When a free-standing (101) slab of polar orthorhombic (Pca21) ZrO2 with 8 cation layers (c as the polar axis, 1 surface oxygen exchanged one-for-one for NH on each side per 37 Å² cell) is calculated with r2SCAN+rVV10 (remark: not checked against measurements; it may have no barrier to the lower form; only metastable), the effective CN in cation plane 1, counted from the surface toward which the polarization points is 5.2, the effective CN in cation plane 2, counted from the surface toward which the polarization points is 6.7, the effective CN in cation plane 3, counted from the surface toward which the polarization points is 6.6, the effective CN in cation plane 4, counted from the surface toward which the polarization points is 6.6, the effective CN in cation plane 5, counted from the surface toward which the polarization points is 6.4 and the effective CN in cation plane 6, counted from the surface toward which the polarization points is 6.4.

When the surface reaction Ru(C2H5)(ads) + O(ads) → Ru(CH3CH)(ads) + OH(ads) on Ru(10-11) is calculated with rev-vdW-DF2 (remark: the barrier may be too low, as DFT didn't follow the whole path), the r(C···H) of the scissile bond in the transition structure is 1.57 angstrom, the hydrogen-oxygen distance in the activated complex (bond being formed) is 1.17 angstrom, the ν‡ (magnitude of the imaginary frequency, fixed slab) is 1061 1/cm, the total net Bader charge of the adsorbed species in the TS geometry is -0.61 e and the zero-point energy correction to the forward activation energy is -0.17 eV.

We ran HSE06-D3(BJ)//r2SCAN+rVV10 on the etch step (*O)3TiF + HF(g) + H2O(g) → (*O)2TiF2···*OH + H2O(g) (HF adding across the Ti-O back bond, with H2O as the proton's relay; Ti in place of the reacting Si atom) on α-cristobalite SiO2(101) surface with 4.9 single silanols/nm² (simulation cell of 1.63 nm²) (remark: r2SCAN+rVV10 missed its lab check on barriers; a better way to the gas may need less; a lower adsorbed state, with the proton already passed, may exist) and found that its overall reaction barrier, taken as the greatest climb from any state to a later one on the energy profile including desorption is 0.87 eV.

When the band of the bend of OH bonded to three In (the lower in wavenumber of 2 such; 3 modes per cell) at the reacting site before the step O-H* + HfCl4 → O-HfCl3* + HCl on hydroxylated bixbyite-type In2O3(111) (3.4 bridging OH nm⁻²) (in-plane cell area of 1.8 nm²) is calculated with rev-vdW-DF2 (remark: such values missed their lab check in r2SCAN+rVV10), the mean harmonic wavenumber weighted by IR intensity is 564 1/cm.

We ran LDA on w-ZnO with 4.17% La and 2.08% compensating vacancies on the cation sublattice (fully relaxed, single Zn45La2O48 SQS, single domain) (remark: not checked against measurements) and found that its e33 piezoelectric coefficient is 1.48 C/m², its e31 piezoelectric coefficient is -0.50 C/m², its e15 piezoelectric coefficient is -0.41 C/m² and its substrate-clamped piezoelectric coefficient (e31,f) is -1.24 C/m².

When the reaction Ru(tmm)(CO)3 → Ru(tmm)(CO)2* + CO (Ru(tmm)(CO)3 = tricarbonyl(trimethylenemethane)ruthenium) at a full inhibitor layer of bis(dimethylamino)dimethylsilane (bound by SiMe2(NMe2)2 + H* → SiC4H12N* + C2H7N; 1.7 per nm²) on a-HfO2 with an OH site density of 6.7 sites/nm² (10 Pa gas pressure, 1.19 nm² cell) is calculated with transition-state theory on HSE06-D3(BJ)//r2SCAN+rVV10 (remark: not checked against measurements; one patch of a glass that a learned potential made; with estimated vibrations), the log10 of the net rate per site in s⁻¹ at 150 °C, ignoring competing reactions is -17.7, the log10 of the net rate per site in s⁻¹ at 250 °C, ignoring competing reactions is -14.4 and the log10 of the net rate per site in s⁻¹ at 350 °C, ignoring competing reactions is -12.2.

We ran TASK on r2SCAN geometries on thallium-doped germanium (Fd-3m) with a substitutional dopant concentration of 6.8×10²⁰ cm⁻³ (1.56 at.%) (periodic dopants in charge state q = 0, undoped lattice parameters from r2SCAN, w/o SOC, CB edge taken as E_c(L)) (remark: the same calculation in HSE06 missed its lab check; the band edge that is followed isn't the host's outermost in this method) and found that its calculated carrier-induced bandgap shift at matched hole density (undoped host, uniform neutralising background) is 0.008 eV.

When the reaction H2O → OH* + H* (dissociative adsorption) on O(2×1)/Mo(110) (θ = 0.50 ML, threefold hollow) (A = 1.12 nm² per surface cell) is calculated with RPBE//r2SCAN+rVV10 (remark: r2SCAN+rVV10 missed its lab check on barriers), the activation energy from the adsorbed state is 0.53 eV, the ΔE_TS with reactants at infinite separation as reference is 0.35 eV and the energy barrier of the reverse step is 0.45 eV.

When a Zn atom (neighbours O at 1.87, 1.99 and 2.04 Å; nearest metal In at 2.66 Å; 3.06 Å from the defect) at an O vacancy holding one H (charge 0; as H on metal; the missing O was bonded to 3 Zn; nearest metals Zn at 1.6 Å, Zn at 1.7 Å, Zn at 2.8 Å, Zn at 3.1 Å and In at 3.2 Å) in a-In-Zn-O (cation ratio In:Zn = 1:2) is calculated with LAK on r2SCAN geometries (remark: a learned potential made the glass; this form is never the stable one in HSE06), the spin-up minus spin-down s-electron count in the atomic PAW sphere is 0.075 electrons, the p-orbital spin population in the atom's PAW sphere is 0.075 electrons and the spin-up minus spin-down d occupation in the atom's PAW sphere is -0.001 electrons.

When O on P's site next to P on In's site in zinc-blende InP (space group F-43m) (in its lowest form at each charge) is calculated with r²SCAN (remark: one charge would lose its carrier to a band), the (3+/+) level relative to the valence band maximum is -0.16 eV, the pressure derivative of the (+3/+1) level position above the valence-band maximum is -91 meV/GPa and the d[E_C − ε(+3/+1)]/dP is 176 meV/GPa.

We ran HSE on the (V(Ga) + N(O)) complex in β-Ga2O3 (ground-state structure at each charge state q) (remark: an unsure charge correction; its two charges lie on unlike sites or axes; not checked against measurements) and found that its pressure derivative of the (+4/+3) level position above the valence-band maximum is -31 meV/GPa and its d[E_C − ε(+4/+3)]/dP is 77 meV/GPa.

When the reaction O-H* + MoOF4 → O-MoF4(OH)* on wurtzite-type CoO(0001) surface with a bridging OH coverage of 5.7 nm⁻² (model of the native oxide of Co) (A = 1.40 nm² per cell) is calculated with r2SCAN+rVV10 (remark: other bonds change too), the Bader atomic charge of the Mo atom taking part in the reaction, at the transition state is 2.77 e.

We ran r2SCAN-D4/SMD//B3LYP-D4 on the aqueous cleavage of the Si-O bond of Si(OSiH3)3-OH (a cluster model of SiO2) by HF with H3PO4 (3 further explicit waters, etchant at 1 mol/L, its parts already together, associative path) (remark: this method missed its lab check) and found that its Gibbs free energy of the product complex relative to the separated reactants at 25 °C is 21.3 kJ/mol.

When gaseous AuBr2⁺ (singlet, rearranged, cation of: gold dibromide) is calculated with PBE0-D3(BJ)//ωB97X-D3(BJ) (remark: a ground state's spin is unsure; the ion may have a lower form), the E(triplet) − E(singlet) is 0.03 eV.

We ran optB88-vdW//rev-vdW-DF2 on MeCp-precovered Ir(111) (1.9 ligands/nm²) with adsorbed HCOO (in-plane cell area 1.61 nm²) (remark: the same calculation in rev-vdW-DF2 missed its lab check on clean surfaces; the clean surface's cell may differ in width) and found that its coverage-induced change in adsorption energy from the clean surface (positive if weaker) is 0.01 eV.

When V(Al) in wurtzite AlN (space group #186) (charge -2, spin 1/2, about Cs symmetry, nucleus: Al with 4 N at 1.80 to 1.93 Å, 3.76 Å from the atom with the most spin, mean of 4 alike) is calculated with DD-PBE0 on HSE06 geometries (remark: the isotropic part lacks core polarization), the isotropic ²⁷Al HFCC is -1.29 MHz and the axial part b of the aluminum-27 hyperfine interaction (A∥ = A_iso + 2b) is 0.33 MHz.

When gaseous WCl5(OH) is calculated with PBE0-D3(BJ), the shortest W–Cl bond distance between the central atom and a ligand is 2.271 angstrom, the max. W-Cl bond length (central atom to ligand) is 2.328 angstrom, the r(W-O) between the central atom and the ligand is 1.848 angstrom, the central W atomic charge from intrinsic atomic orbitals is 1.50 e and the q(W) of the central atom from Bader analysis is 2.75 e.

When substitutional vanadium on the titanium site in anatase TiO2 (space group #141) (ground-state structure at each charge state q) is calculated with r²SCAN (remark: the supercell may bias an open shell's anisotropy; not checked against measurements), the lowest principal value of the elastic dipole tensor for q = -1, E_F = E_VBM (positive = expansive) is -1.6 eV, the elastic dipole P_mid (intermediate eigenvalue, positive for outward expansion of the crystal), charge -1, E_F = VBM is 1.4 eV and the P_1 in the -1 charge state for E_F = E_v (elastic dipole principal values ordered P_1 ≥ P_2 ≥ P_3, positive for dilatation of the crystal) is 5.2 eV.

When As(C) in 4H-SiC (space group #186) (Wyckoff site 2b, CN = 4 (Si), d_avg = 1.88 Å, elemental reservoirs) is calculated with HSE (remark: not checked against measurements), the midgap formation energy is 3.08 eV, the ground-state defect charge for E_F − E_V = E_g/2 is 1 e, the energy of formation for net charge +1 with the electron chemical potential at the VBM is 1.51 eV and the energy of formation for net charge 0 with the electron chemical potential at the VBM is 4.48 eV.

We ran r²SCAN on 1/2[1-10](111) slip in As1 In1 (space group #216) (shuffle-set slip, ε_zz = −3% (z along the slip-plane normal), with the work term for the corresponding constant stress) and found that its Burgers vector magnitude of the slip is 4.320 angstrom.

We ran rev-vdW-DF2//r2SCAN+rVV10 on MoCl5 adsorbed on a full inhibitor layer of acetylacetone (enol) (bound by Hacac → C5H7O2* + ½ H2; 2.4 per nm²), less one molecule per cell, on bare Pt(111) (1.67 nm² cell) (remark: not checked against measurements; its electronic state is in doubt) and found that its E_ads of the molecule (negative = bound) is -2.33 eV.

We ran rev-vdW-DF2 on r2SCAN+rVV10 geometries on the reaction Si-O + HCl → Si-Cl + H-O of one molecule with one Si-O bond in amorphous phosphosilicate with a 1:8 phosphorus-to-silicon atom ratio (represented by Si32P4O74) (for the bond with the lowest-lying transition state identified) (remark: barely checked against measurements; the glass is a bond-switching model; probably about 0.2 eV too low, to judge by coupled cluster on molecules) and found that its E_act with respect to the molecule's most favorable state next to the bond is 0.92 eV.

We ran ωB97M-V//PBE0-D3(BJ) on the gas-phase reaction CrF4 → CrF3 + F and found that its bond strength as the dissociation enthalpy at T = 298 K is 360.6 kJ/mol, its Gibbs free energy of reaction at 298 K and 1 bar is 316 kJ/mol, its Gibbs free energy of reaction at 500 K and 1 bar is 287 kJ/mol and its Gibbs free energy of reaction at 700 K and 1 bar is 257 kJ/mol.

When a Si dangling bond (backed by three Si, a model of the Pb1 centre) with added H near the interface of interface between Si4O5N2 and Si(001) (at a depth of 1.1 Å in the Si from interface 2) is calculated with HSE (remark: one site in one model; shallow levels aren't counted; a lower structure may be missing), the q for all E_F within the Si band gap is 0.00 e.

When the reaction Si-O + HBr → Si-Br + H-O of one molecule with one Si-O bond in carbon-doped oxide (SiCOH) with two CH3 for every three Si (amorphous Si27C18O45H54 model) (3 typical bonds, averaged) is calculated with rev-vdW-DF2 on r2SCAN+rVV10 geometries (remark: barely checked against measurements; the glass is a bond-switching model; probably about 0.2 eV too low, to judge by coupled cluster on molecules), the E(TS) − E(free molecule) − E(empty glass) is 1.21 eV and the E_act with respect to the molecule's most favorable state next to the bond is 1.53 eV.

When the reaction Cu(iPr-amd)* → Cu* + iPr-amd* on Al-terminated θ-CuAl2(001) precovered with 21.9 Cu per nm² (1.83 nm² cell, iPr-amd: N,N'-diisopropylacetamidinate) is calculated with rev-vdW-DF2 (remark: this method missed its lab check on clean surfaces' barriers; the surface itself rearranges; the layer rearranges into a lower form than its reference; the saddle has no imaginary mode on a rigid slab; counts from the reactant's rearranged layer; the layer is metastable), the forward activation barrier from the adsorbed reactant is 0.21 eV.

When Cr(Ge) in diamond-cubic Ge (space group #227) (1 × 10^20 defects per cm^3, each with charge -1 and 3 unpaired electrons, no phonon scattering by free carriers) is calculated with r2SCAN + T-matrix and Boltzmann transport (remark: this method missed its lab check on dopants that give free carriers; leaves out scattering by the defect's spin or reorientation), the ⟨τ_ph-def⁻¹⟩ at 0.5 THz (mass difference only) is 0.00087 ns⁻¹, the ⟨τ_ph-def⁻¹⟩ at 1 THz (mass difference only) is 0.015 ns⁻¹, the ⟨τ_ph-def⁻¹⟩ at 1.5 THz (mass difference only) is 0.10 ns⁻¹, the ⟨τ_ph-def⁻¹⟩ at 2 THz (mass difference only) is 0.73 ns⁻¹, the ⟨τ_ph-def⁻¹⟩ at 3 THz (mass difference only) is 3.2 ns⁻¹ and the ⟨τ_ph-def⁻¹⟩ at 4 THz (mass difference only) is 2.0 ns⁻¹.

We ran r2SCAN ΔSCF on r2SCAN+rVV10 geometries on an Al atom (in AlCl; bonded to Cl, and to 2 O of the surface) of the adsorbed product of the step O-H* + O-AlCl2* → (O)2AlCl* + HCl (earlier: AlCl3 monomer binds at O-H and loses Cl as HCl) on Si(100)-(2×1), with one OH and one H on each dimer, and every OH on the same side of the row (coverage 0.85 per nm²) (remark: its lab check passed, but had no case like this; its calibration, in a metal, may not carry over; the product may have lower forms) and found that its Al 2p3/2 XPS peak position on a binding-energy scale zeroed at the adsorbate-free surface's vacuum level and calibrated with one measured line is 79.87 eV.

When Gd-doped wurtzite Al0.67Sc0.33N with Gd on 16.7% of cation sites (zero stress, one Al24Sc16Gd8N48 SQS supercell, best unconstrained minimum-energy path found for switching 48 f.u.) is calculated with r2SCAN+rVV10 (remark: not checked against measurements), the polarisation switching barrier is 44.5 meV per formula unit.

When the surface reaction H2(ads) → 2 H(ads) on Si-terminated WSi2(112) (tetragonal phase) is calculated with harmonic transition-state theory on optB88-vdW//rev-vdW-DF2 (remark: the same calculation in rev-vdW-DF2 missed its lab check on barriers), the base-10 logarithm of the forward reaction rate constant in s⁻¹ at 200 °C is 2.7, the base-10 logarithm of the forward reaction rate constant in s⁻¹ at 300 °C is 3.8, the base-10 logarithm of the forward reaction rate constant in s⁻¹ at 400 °C is 4.6, the log10 k_b (s⁻¹ per site, unit coverages) at 300 °C is -2.0 and the common logarithm of the reaction probability per molecule striking the surface from the gas at 300 °C is -7.3.

We ran r2SCAN with half a core hole on an O atom (neighbours Zn at 1.97 Å (which has 4 O), Zn at 2.04 Å (3 O), Zn at 2.07 Å (4 O), In at 2.13 Å (5 O); 2.78 Å from the defect) at an O vacancy (charge 0; the missing O was bonded to 1 Ga and 2 Zn; nearest metals Zn at 1.6 Å, Ga at 1.7 Å, Zn at 1.8 Å, Zn at 2.7 Å and Zn at 3.3 Å) in amorphous InGaZnO4 (1 eV broadening, energy scale calibrated to ZnO's measured peak) (remark: not checked against measurements; a learned potential made the glass) and found that its cross section at the 1st of 4 maxima in the O K-edge NEXAFS spectrum is 1.07 Mb, its σ_abs at O K-edge peak 2 of 4 is 1.12 Mb, its O K-edge XAS peak height (absolute cross section, 3rd of 4 peaks) is 0.50 Mb and its cross section at the 4th of 4 maxima in the O K-edge XANES is 0.49 Mb.

We ran RPBE//rev-vdW-DF2 on the reaction Ti(N(CH3)2)2Cl2(g) + 3 SiH3N(CH3)2(g) → TiSi2(s) + 5 CH3NCH2(g) + SiCl2(g) + 7 H2(g) (remark: this method missed its lab check, putting depositions too far uphill) and found that its electronic energy of reaction is 7.51 eV, its Gibbs free energy of reaction at 200 °C and 1 bar partial pressure of each gas is 0.93 eV, its Gibbs free energy of reaction at 300 °C and 1 bar partial pressure of each gas is -0.21 eV and its Gibbs free energy of reaction at 400 °C and 1 bar partial pressure of each gas is -1.36 eV.